First-principles data

HSE06-D3(BJ)//r²SCAN+rVV10 gives the reaction GaEt3 → GaEt2* + Et* (dissociative adsorption) on bare (-111) surface of monoclinic HfO2 (1.31 nm² cell) (remark: r2SCAN+rVV10 missed its lab check on barriers; a lower path may exist) a forward reaction barrier from the adsorbed state of 0.50 eV, an E_TS relative to separated reactants of -1.52 eV, a reverse reaction barrier of 0.03 eV and an energetic span of the reaction path (largest rise from any state to a later one) of 0.50 eV.

DD-PBE0 on HSE06 geometries predicts that an iron-for-indium substitution in InP (charge -1, spin 2, about D2d symmetry, nucleus: In with 4 P at 2.54 to 2.57 Å, 4.12 Å from the atom with the most spin, mean of 4 alike) (remark: the isotropic part lacks core polarization) has a ¹¹⁵In isotropic hyperfine constant of 29.2 MHz and a ¹¹⁵In dipolar hyperfine coupling T (A∥ = A_iso + 2T) of 1.58 MHz.

HISS predicts that an O vacancy near the interface of HfSiO4 on Si(001) (4.0 Å into the amorphous HfSiO4 from interface 1, the upper (001) face of Si against HfSiO4, at a site bonded to 2 Hf + 1 Si) (remark: one site in one model; the same calculation in HSE06 missed its lab check) has a +1/0 trap level above the silicon valence band edge of 1.19 eV.

RPBE predicts that Zn cluster with 5 atoms on Mo(110) (unreacted with the surface) (remark: the same calculation in r2SCAN+rVV10 missed its lab check) has an E_upright/heaped − E_flat of 0.78 eV.

HSE06 hybrid DFT predicts that V_O defect in amorphous In-Nb oxide, In/Nb = 5/1 (mean over sites) (remark: a learned potential made the glass; probably too shallow; leaves out levels buried in the valence band, so may be too shallow; some of its traps are shallow in r2SCAN, and may ionise in a larger cell) has a filled KS defect level referenced to the conduction-band minimum, charge 0 of -1.25 eV.

DFT (PBEsol) predicts that amorphous Ru45Ta30N25 (melt-quenched) (remark: a learned potential made the glass) has a typical N–N nearest-neighbor distance of 2.69 Å, a typical nearest-neighbour distance from N to Ta of 2.06 Å, a typical nearest-neighbour distance from N to Ru of 2.09 Å, a typical Ta–Ta nearest-neighbor distance of 3.01 Å, a typical nearest-neighbour distance from Ta to Ru of 2.62 Å and a typical Ru–Ru nearest-neighbor distance of 2.55 Å.

binary-encounter-Bethe (BEB) theory on G0W0 levels//ωB97X-D3(BJ) gives gaseous InMe2(tBu) (name: (tert-butyl)dimethylindium) (remark: not checked against measurements) a Maxwellian-averaged ionization rate coefficient at an electron temperature of 2 eV of 7.7e-16 m³/s, a Maxwellian-averaged ionization rate coefficient at an electron temperature of 3 eV of 5.5e-15 m³/s, a Maxwellian-averaged ionization rate coefficient at an electron temperature of 5 eV of 3.4e-14 m³/s and a Maxwellian-averaged ionization rate coefficient at an electron temperature of 10 eV of 1.7e-13 m³/s.

r²SCAN+rVV10 predicts that CO adsorbed on (2×2)-reconstructed GaAs(100) ending in As-S pairs (coverage 0.78 per nm², intact) (remark: not checked against measurements; a bond of the surface opens) has an E_slab+ads − E_slab − E_ads,free of -0.32 eV.